HgZnSe2 in P3m1, (11-20) surface, 8.3 Å film by PBE+D3(BJ) (remark: doubtful: it includes the strain energy of another functional's geometry) -> surface formation energy 0.33 J m⁻²
(111) gold surface, slab thickness = 16.8 Å by DFT (PBE) -> surface formation energy 0.70 J m⁻² [measured: Au (Fm-3m): mean surface energy = 1.4 J/m² (solid-vapor)]
ZnCdO2 in P4/mmm, (110) surface, 9.2 Å film by MACE-MPA-0 (machine-learned potential) -> surface formation energy 0.37 J m⁻²
(100) tetragonal YRu2Si2 surface in I4/mmm, no. 139, slab thickness = 4.1 Å by DFT (r2SCAN) (remark: doubtful: it includes the strain energy of another functional's geometry) -> surface formation energy 2.36 J m⁻²
IrPd2NiGe2 in P-4m2, (001) surface, 12.9 Å film by DFT (LDA) (remark: doubtful: it includes the strain energy of another functional's geometry) -> surface formation energy 1.57 J m⁻²
IrPdGe in P4/nmm, (100) surface, 3.8 Å film by RPBE (remark: doubtful: it includes the strain energy of another functional's geometry) -> surface formation energy 1.36 J m⁻²
(100) tetragonal silver(I) sulfide surface in P43212, no. 96, slab thickness = 8.9 Å by r2SCAN+SOC (remark: doubtful: it includes the strain energy of another functional's geometry) -> surface formation energy 0.34 J m⁻²
(110) CsCl-type caesium iodide surface, slab thickness = 9.9 Å by DFT (PBE) -> surface formation energy 0.11 J m⁻²
(11-20) trigonal CrMoCN surface in P3m1, no. 156, slab thickness = 8.4 Å by DFT (PBE) (remark: doubtful) -> surface formation energy 2.28 J m⁻²
(11-20) rhombohedral GaAl4P3Sb2 surface in R3m, no. 160, slab thickness = 6.1 Å by DFT (PBEsol) -> surface formation energy 0.71 J m⁻²
(11-20) rhombohedral InGa2Al2As5 surface in R3m, no. 160, slab thickness = 8.1 Å by DFT (LDA) -> surface formation energy 0.76 J m⁻²
(001) β-antimony(III,V) oxide surface in C2/c, no. 15, slab thickness = 14.3 Å by rev-vdW-DF2 (remark: doubtful: it includes the strain energy of another functional's geometry) -> surface formation energy 1.69 J m⁻²
(11-20) trigonal W2Ag surface in P-3m1, no. 164, slab thickness = 4.6 Å by DFT (r2SCAN) (remark: doubtful: it includes the strain energy of another functional's geometry) -> surface formation energy 2.28 J m⁻²
(100) tetragonal scandium(III) phosphate surface in I-4, no. 82, slab thickness = 8.6 Å by MACE-MPA-0 (machine-learned potential) -> surface formation energy 0.87 J m⁻²
(110) chalcopyrite copper indium selenide surface, slab thickness = 6.1 Å by PBE+D3 (remark: doubtful: it includes the strain energy of another functional's geometry) -> surface formation energy 0.58 J m⁻²
(100) orthorhombic TaNbAsP surface in Imm2, no. 44, slab thickness = 8.4 Å by optB88-vdW (remark: doubtful: it includes the strain energy of another functional's geometry) -> surface formation energy 2.52 J m⁻²
(100) monoclinic SnGeSiN4 surface in P21/m, no. 11, slab thickness = 14.2 Å by r2SCAN+D3(BJ) -> surface formation energy 2.25 J m⁻²
(10-10) 6H-zinc(II) sulfide surface, slab thickness = 10.9 Å by SevenNet-0 (machine-learned potential) -> surface formation energy 0.77 J m⁻²
(001) orthorhombic AlW2 surface in Fmmm, no. 69, slab thickness = 19.6 Å by BLYP (remark: doubtful: it includes the strain energy of another functional's geometry) -> surface formation energy 2.82 J m⁻²
(10-10) trigonal ZrTi2N3 surface in P-3m1, no. 164, slab thickness = 10.6 Å by PW91 (remark: doubtful: it includes the strain energy of another functional's geometry) -> surface formation energy 2.72 J m⁻²
SrAl2Si2 in P-3m1, (10-11) surface, 13.1 Å film by PBE+D3 (remark: doubtful: it includes the strain energy of another functional's geometry) -> surface formation energy 1.10 J m⁻²
(100) orthorhombic IrPtSi2 surface in Pmn21, no. 31, slab thickness = 3.5 Å by vdW-DF-cx (remark: doubtful: it includes the strain energy of another functional's geometry) -> surface formation energy 1.83 J m⁻²
(110) tetragonal silicon ditelluride surface in I-42d, no. 122, slab thickness = 20.0 Å by DFT (r2SCAN) (remark: doubtful: it includes the strain energy of another functional's geometry) -> surface formation energy 0.43 J m⁻²
(11-20) rhombohedral RuNiSi4 surface in R-3m, no. 166, slab thickness = 5.8 Å by DFT (PBEsol) -> surface formation energy 1.54 J m⁻²